First-principles data

Task: estimate the LDA result for NbZn2 (I4/mmm).
Answer: formation energy -0.17 eV per atom

Q: What does TPSS give for SnPtS3Te (P3m1) (remark: doubtful: it includes the strain energy of another functional's geometry)?
A: The formation energy is -0.19 eV per atom.

Task: estimate the r2SCAN result for In2Ga2Te3S3 (Cm) (remark: doubtful: it includes the strain energy of another functional's geometry).
Answer: formation energy -0.54 eV per atom

Q: What does r2SCAN+rVV10 give for Fe4Pt3Mn (Pmmm) (remark: doubtful: it includes the strain energy of another functional's geometry)?
A: The formation energy is -0.27 eV per atom.

Q: What does r2SCAN give for TaMnCu6 (No. 123)?
A: The formation energy is 0.15 eV per atom.

Task: estimate the vdW-DF-cx result for NaAlZr2O6 (No. 25) (remark: doubtful: it includes the strain energy of another functional's geometry).
Answer: formation energy -2.98 eV per atom

Q: What does r2SCAN+rVV10 give for Ni5BiIn9 (No. 157)?
A: The formation energy is -0.02 eV per atom.

Q: What does r2SCAN give for MnPt2Pd8 (C2/m) (spins ferromagnetic) (remark: doubtful)?
A: The formation energy is -0.17 eV per atom.

Task: estimate the r2SCAN result for Hf3Co3Cu4 (No. 156) (remark: doubtful: it includes the strain energy of another functional's geometry).
Answer: formation energy 0.35 eV per atom

Q: What does r2SCAN-L give for Co3PtAl4 (No. 47) (remark: doubtful: it includes the strain energy of another functional's geometry)?
A: The formation energy is -0.64 eV per atom.

Q: What does BEEF-vdW give for MgSn2PbTe4 (No. 10)?
A: The formation energy is -0.43 eV per atom.

Q: What does RPA@r2SCAN give for manganic fluoride (No. 221) (spins ferromagnetic) (remark: doubtful: it includes the strain energy of another functional's geometry)?
A: The formation energy is -2.62 eV per atom.
Experimentally, MnF3 (C2/c) has a formation enthalpy of -2.775 eV/atom (298.15 K).